Simulation summary

## Zn$_{2}$BeMnO$_{4}$ [I$\bar{4}$2m], -2.4% [110] uniaxial strain, lateral dimensions fixed
PBEsol+DMFT results
largest paramagnetic-state d-shell local moment at long times: 4.809 μB
maximum instantaneous local moment of a d shell: 4.829 μB

## Zr3TiPb2O4 [Amm2]
PBEsol+DMFT results
largest paramagnetic-state d-shell local moment at long times: 1.571 μB
maximum instantaneous local moment of a d shell: 1.975 μB

## Ni$_{2}$Ta [Fd$\bar{3}$m]
PBEsol+DMFT results
largest paramagnetic-state d-shell local moment at long times: 0.101 μB
maximum instantaneous local moment of a d shell: 1.060 μB
m*/m$_{band}$: 1.202

## γ-AlTi [P4/mmm]
PBEsol+DMFT results
largest paramagnetic-state d-shell local moment at long times: 0.296 μB
maximum instantaneous local moment of a d shell: 1.660 μB
m*/m$_{band}$: 1.304

## CdTaTi$_{2}$ [Fm$\bar{3}$m]
PBEsol+DMFT results
largest paramagnetic-state d-shell local moment at long times: 0.137 μB
maximum instantaneous local moment of a d shell: 1.666 μB
m*/m$_{band}$: 1.112

## Ti2SbP [P63/mmc]
PBEsol+DMFT results
largest paramagnetic-state d-shell local moment at long times: 0.087 μB
maximum instantaneous local moment of a d shell: 1.629 μB
m*/m$_{band}$: 1.169

## Ti$_{4}$C$_{3}$O [Cmmm]
PBEsol+DMFT results
largest paramagnetic-state d-shell local moment at long times: 0.069 μB
maximum instantaneous local moment of a d shell: 1.500 μB
m*/m$_{band}$: 1.120

## Zr2TiS2Se4 [P3m1]
PBEsol+DMFT results
largest paramagnetic-state d-shell local moment at long times: 0.049 μB
maximum instantaneous local moment of a d shell: 1.429 μB

## NiAs-type VP, relaxed from the NiAs structure type
PBEsol+DMFT results
largest paramagnetic-state d-shell local moment at long times: 0.267 μB
maximum instantaneous local moment of a d shell: 1.870 μB
m*/m$_{band}$: 1.344

## TiMnAl2 [P4/mmm]
PBEsol+DMFT results
largest paramagnetic-state d-shell local moment at long times: 2.363 μB
maximum instantaneous local moment of a d shell: 2.823 μB

## AlNb$_{2}$W [P4/mmm]
PBEsol+DMFT results
largest paramagnetic-state d-shell local moment at long times: 0.124 μB
maximum instantaneous local moment of a d shell: 1.733 μB
m*/m$_{band}$: 1.085

## 1T-PdSe$_{2}$
PBEsol+DMFT results
largest paramagnetic-state d-shell local moment at long times: 0.032 μB
maximum instantaneous local moment of a d shell: 0.953 μB
m*/m$_{band}$: 1.035